First-principles data

Zn2NF in I-42d; DFT (r2SCAN); static dielectric constant 16
LaCN₂F in Cmcm, No. 63; DFT (r2SCAN); static dielectric constant 14
MnMg₄Te₄S in I-4, No. 82; r2SCAN+rVV10 and HSE06; static dielectric constant 7
Na3Sc(BO3)2 in P21/c; DFT (r2SCAN); static dielectric constant 10
Ag2FeSnS4 in I-42m; r2SCAN and PBEsol+U; static dielectric constant 11
IOF₃ in P2₁2₁2₁, No. 19; r2SCAN and r2SCAN+rVV10; static dielectric constant 8
Hf₃GeO₈ in I-42m, No. 121; DFT (r2SCAN); static dielectric constant 22
CrSnO4 in P21/c; r2SCAN+U and HSE06; static dielectric constant 28
Bi₃SbSe₆ in P2₁/m, No. 11; r2SCAN and r2SCAN+rVV10; static dielectric constant 56
Cr3BO6 in Pnma; r2SCAN+U and HSE06; static dielectric constant 9
MnPO₄ in C2/c, No. 15; r2SCAN+U and HSE06; static dielectric constant 9
InZn₂PN₄ in Pmn2₁, No. 31; DFT (r2SCAN); static dielectric constant 11
MgHgS2 in P3m1; DFT (r2SCAN); static dielectric constant 11
ordered Mg₂Sn₀.₅Si₀.₅ in R-3m, No. 166; DFT (r2SCAN); static dielectric constant 21
PbC₄NH₅S₂ in P-1, No. 2; DFT (r2SCAN); static dielectric constant 9
Tl₂Zn(H₂P₂O₇)₂·2H₂O in P-1, No. 2; DFT (r2SCAN); static dielectric constant 8
BaNO₃Cl in Pnma, No. 62; DFT (r2SCAN); static dielectric constant 9
MoTiCrO₆ in P4₂nm, No. 102; r2SCAN+U and HSE06; static dielectric constant 54
MgCdZn2S4 in I-42m; DFT (r2SCAN); static dielectric constant 8
Th2S5 in Pbcn; DFT (r2SCAN); static dielectric constant 27
CuTm₂B₄O₁₀ in P2₁/c, No. 14; r2SCAN and HSE06; static dielectric constant 10
Au₃SbS₃ in R3c, No. 161; DFT (r2SCAN); static dielectric constant 12
Rb2PtC2 in P-3m1; DFT (r2SCAN); static dielectric constant 12
VNa₅O₅ in Pbcm, No. 57; DFT (r2SCAN); static dielectric constant 7
RbLu(SO4)2 in P2/c; DFT (r2SCAN); static dielectric constant 6
CrOBr in Pmmn, No. 59; r2SCAN+U+rVV10 and HSE06; static dielectric constant 7
Co2SiO4 in Imma; r2SCAN+U and HSE06; static dielectric constant 9
CaScO₄B in Pnma, No. 62; DFT (r2SCAN); static dielectric constant 13
delafossite AgScO2 in R-3m; DFT (r2SCAN); static dielectric constant 12
FeMnTaGe in F-43m, No. 216; DFT (r2SCAN); static dielectric constant 62
Sr₄BiO₁₃P₃ in P2₁/m, No. 11; DFT (r2SCAN) (remark: has imaginary modes); static dielectric constant 11
ScYLa₂Se₆ in P2₁/c, No. 14; r2SCAN and r2SCAN+rVV10; static dielectric constant 20